Calculated properties

1. Ga2SbNAs2 (P3m1), on the lattice of Ga2AlNAs2: vdW-DF2 density of states within about 0.4 eV of the Fermi energy 0.407 states/eV per atom
2. Sc2PdAl4Ge2 (I4/mmm): PET-OMat-S (machine-learned potential) bulk modulus B0 89 GPa
3. GaAl4As5 (I-4m2): SCAN volume per atom 22.8 Å³ per atom
4. SnCl2F (I4/mmm), at 4 GPa: DFT (PBEsol) volume per atom 26.7 Å³ per atom
5. ZrTa₃Ge₂ (Fmm2, #42): DFT (r2SCAN) density of states within about 0.2 eV of the Fermi energy 0.528 states/eV per atom
6. TiAg2Al (Fm-3m): AM05 bulk modulus B0 131 GPa
7. C₂H₆N₁₀O₂ (P1̄, #2): vdW-DF3-opt2 theoretical VBM–CBM gap 3.13 eV
8. Pt₂Ti₃Si₄ (P3m1, #156): DFT (PBEsol) ΔEf -0.50 eV per atom
9. TiCoCu (I4mm, #107): TPSS density of states within about 0.2 eV of the Fermi energy 0.816 states/eV per atom, ⟨vF⟩ 1.883 10⁵ m/s, largest on-site spin moment 0.001 μB
10. ScAuSn5 (P4/mmm): N12 volume per atom 24.5 Å³ per atom
11. Cd₃PtGa₃Ge₂ (P6̄2m, #189), pressurized to 9 GPa: MS-B86bl volume per atom 17.4 Å³ per atom
12. Sc₂AsTe (R3̄m, #166), uniaxial strain ε = +2% along [112̄0]: hybrid DFT (HSE06) density of states within about 0.2 eV of the Fermi energy 0.385 states/eV per atom, ⟨vF⟩ 5.614 10⁵ m/s, energy difference ΔE with respect to the unstrained lattice 3.306 meV per atom, uniaxial tensile stress (negative in compression) 2.257 GPa
13. IrCoSi₄ (R3̄m, #166): rSCAN density of states within about 0.4 eV of the Fermi energy 0.321 states/eV per atom
14. Ca₂Au₄Zn₃Ga (P4̄m2, #115), uniaxially strained by -4.5% along [110], zero transverse strain: DFT (r2SCAN) (remark: doubtful) density of states within about 0.2 eV of the Fermi energy 0.384 states/eV per atom
15. HfTiCoIn (P4mm, #99): DFT (PBEsol) unit-cell edge length a 2.966 Å, cell length c 7.623 Å, ρ 9.911 g/cm³, ⟨dNN⟩ 2.673 Å, shortest Co–neighbor distance in the first coordination shell 2.502 Å, maximum first-shell bond length around cobalt 2.966 Å
16. Sc₃Zr₃VBi₂ (P6̄2m, #189): r2SCAN+SOC density of states within about 0.2 eV of the Fermi energy 0.882 states/eV per atom
17. Rb3NbSe2Te2 (Fmm2): PBEsol+D3(BJ) harmonic mean of the directional hole effective masses 0.824 mₑ
18. C12H10Cl2ZnN2O4 (P-1), +1.5% uniaxial strain along [100]: rVV10 (remark: doubtful) harmonic mean of the directional hole effective masses 1.698 mₑ
19. NbRu₂Pt (P4/mmm, #123): PET-OMat-S (machine-learned potential) lowest zone-center optical phonon frequency (negative if imaginary) 121.6 1/cm
20. Ni₂Ge₂TeSe (P2₁, #4): PET-OMat-S (machine-learned potential) volume per atom 17.7 Å³ per atom
21. Au2CuAs (P4/mmm): AM05 density of states within about 0.2 eV of the Fermi energy 0.316 states/eV per atom
22. Ga5P2AsSb2 (I-4m2), -2% biaxial strain in the (001) plane: DFT (PBEsol) (remark: doubtful: the gap is so narrow that the bands may be inverted) harmonic mean of the directional hole effective masses 0.080 mₑ
23. C16H14IN3S2 (P1), at 3 GPa: PBEsol+D3 electron effective mass 2.77 mₑ
24. V₁₁Mn (Immm, #71): DFT (PBEsol) volume per atom 12.7 Å³ per atom
25. MgAgScSe₃ (Cm, #8), lattice fixed to that of MgAgGaSe₃: hybrid DFT (HSE06) (remark: doubtful) harmonic mean of the directional hole effective masses 1.084 mₑ
26. AgCuBr₆ (R3̄, #148): DFT (r2SCAN) density of states within about 0.2 eV of the Fermi energy 1.023 states/eV per atom
27. ZrNiSi₂ (Cmcm, #63): optB86b-vdW density of states within about 0.2 eV of the Fermi energy 0.213 states/eV per atom
28. Ga2Al3AsSb4 (Cm), +1% uniaxial strain along [010]: hybrid DFT (HSE06) unit-cell edge length a 22.28 Å, unit-cell edge length b 4.334 Å, cell length c 6.031 Å, ρ 4.635 g/cm³, ⟨dNN⟩ 2.590 Å, shortest Sb–neighbor distance in the first coordination shell 2.651 Å
29. Al₃In₂As₂Sb₃ (Cm, #8): hybrid DFT (HSE06) theoretical VBM–CBM gap 1.28 eV
30. CoNiAgCu (Pmm2), +0.5% uniaxial strain along [001]: DFT (PBEsol) density of states within about 0.2 eV of the Fermi energy 1.141 states/eV per atom, ⟨vF⟩ 2.410 10⁵ m/s, spin polarisation near the Fermi level -65.14 %, largest on-site spin moment 1.657 μB, mL (most magnetic element) 0.120 μB, energy difference ΔE with respect to the unstrained lattice 0.135 meV per atom
31. Mn₃FeIr₁₂ (Im3̄m, #229): DFT (PBEsol) volume per atom 13.4 Å³ per atom
32. Mg3HgSe4 (Pmm2), on the lattice of Cd3HgSe4: mBEEF electron effective mass 0.22 mₑ